Computed values

O-vacancy defect near the Hf0.5Zr0.5O2(100) (orthorhombic)/SiO2 (amorphous) interface, 5.7 Å deep in the a-SiO2 layer measured from interface 1, bonded to 2 Si by TASK (remark: one site in one model; includes a wider rearrangement of the stack; not converged with the cell's size; the same calculation in HSE06 missed its lab check) => (+2/0) charge transition level above the VBM of orthorhombic Hf0.5Zr0.5O2 3.11 eV